Computed values

We ran ωB97X-D3(BJ) on gaseous InCl2(AsH3)⁻ (singlet, anion of: (arsine)dichloroindium) and found that its minimum center–ligand bond length r(In–Cl) is 2.559 angstrom, its max. central atom-ligand distance d(In-Cl) is 2.578 angstrom, its d(In–As) is 3.362 angstrom, its smallest As–In–Cl bond angle is 67 deg, its ∠(As–In–Cl)_max is 74 deg and its bond angle ∠(Cl–In–Cl) is 97 deg.